DFT results

NiGeO₃ (space group R-3) was studied in HSE06, where its calculated min. direct gap equals 4.86 eV. BiOS (100) (space group Cmce) was studied in r2SCAN+rVV10, where its specific surface energy equals 0.59 J/m².